First-principles data

1. clean, distorted cubic TaN(100) surface, Br atom (bonded to Ta of the surface; one of 2 alike) of reacted Br2 (split into 2 × Br (on Ta)), adsorbed at an areal density of 0.65/nm²: r²SCAN ΔSCF on r²SCAN+rVV10 geometries (remark: not checked against measurements; the thin slab distorts; the surface is metastable, as it has a lower form; the slab is probably too thin, so it may be 0.4 eV off; other products may be lower) Br 3d5/2 XPS BE shift (ref. Br bonded to Br in Br₂ gas, adsorbate-free surface WF added) -5.48 eV, initial-state contribution to the Br 3d5/2 core-level shift relative to Br bonded to Br in gas-phase Br₂ (work function of the adsorbate-free surface added) -2.87 eV, Br 3d5/2 binding-energy shift due to final-state effects (relative to Br bonded to Br in Br₂ gas, with the adsorbate-free surface's work function added) -2.61 eV
2. clean CoSi₂(111) surface with Si–Co–Si trilayer termination, Br atom (in Br2Si; bonded to Si; one of 2 alike) of reacted SiBr4 (split into Br2Si (on Co and Si) and 2 × Br (on Co and Si)), adsorbed at an areal density of 0.91/nm²: RPBE ΔSCF on r²SCAN+rVV10 geometries (remark: not checked against measurements; other products may be lower) Br 3d5/2 binding energy shift relative to Br bonded to Si in gas-phase SiBr₄ (work function of the adsorbate-free surface added) -2.44 eV
3. (NH₂ + H)/AlN(10-10) (one Al-NH₂ bond per top Al, one N-H bond per top N), Br atom (no bond to the surface; accepting 4 H bonds from N) of reacted HBr (split into Br (with no bond to the surface) and H (on N)), adsorbed at an areal density of 1.08/nm²: PBEsol ΔSCF on r²SCAN+rVV10 geometries (remark: not checked against measurements; other products may be lower) Br 3d5/2 XPS chemical shift referenced to the Br atom bonded to H in the free HBr molecule -5.54 eV